Computed values

| Crystal | Space group | System | Functional | Result | measured |
|---|---|---|---|---|---|
| BaSrMgIn | F$\bar{4}$3m, No. 216 | (110) facet, 5.8 Å film | vdW-DF | mean density of states in a window of roughly ±0.2 eV centred on E$_F$ 0.877 states/eV per atom | - |
| ErOs2Si2 | I4/mmm | - | DFT (r2SCAN) | mean density of states in a window of roughly ±0.2 eV centred on E$_F$ 1.044 states/eV per atom; spin polarization near the Fermi level -49.48 %; maximum local spin moment 2.865 μ_B | ordered moment = 8.24 μB (for Er) |